Calculated properties

Within DFT (PBE), the (11-20) facet of AlLaH<sub>6</sub> [R-3m] (d<sub>slab</sub> = 9.7 Å) is found to have a CBM depth below vacuum of 3.13 eV.
The (10-10) facet of wurtzite CdS [P6<sub>3</sub>mc] (d<sub>slab</sub> = 7.2 Å) was studied in DFT (PBEsol), where its CBM depth below vacuum equals 4.37 eV. As measured, CdS (P63mc) has an electron affinity of 4.5 eV (approximate value).
The (11-20) facet of ordered HgSe<sub>0.4</sub>Te<sub>0.6</sub> [R3m] (d<sub>slab</sub> = 9.2 Å) was studied in PBEsol+D3(BJ), where its CBM depth below vacuum equals 4.54 eV.
Within PBE+D2, a sheet of Zn<sub>2</sub>PBr [R3m] (1L) (remark: doubtful) is found to have a CBM depth below vacuum of 3.69 eV.